DFT results

layered perovskite distrontium ruthenate
functional: r²SCAN+D4
formation energy: -2.39 eV/atom